(2×2)-O/Ru(0001) (0.25 ML, hcp hollow), surface O atom (bonded to Ru, and to Si of the adsorbate; 0.9 Å above the adsorbate-free surface's top heavy atom) beside reacted SiI4 (split into ISi (on O and Ru) and 3 × I (on Ru)), coverage 0.99 per nm²; r²SCAN+rVV10 (remark: other products may be lower); interatomic distance between bonded O and Ru atoms: 2.08 Å; d(O–Si_ads): 1.60 Å